Computed values

Crystal & Case & Method & Remark & Activation barrier (from the adsorbed state) [eV] \\
\hline
amorphous SiO$_{2}$ surface with an OH density of 4.1 nm⁻² & etch step (*O)SiF3 + HF(g) → *OH + SiF4(g) (HF breaking the last Si-O back bond; once the site has reacted with 2 HF), at a site where one Si atom starts bonded to F at 1.56, F at 1.57, F at 1.57, O at 1.60 Å, 1.45 nm² cell & r2SCAN+rVV10 & this method missed its lab check on barriers; a lower path may exist; one patch of a glass that a learned potential made; one site of one small amorphous model; the surface is metastable, as it has a lower form & 1.33 \\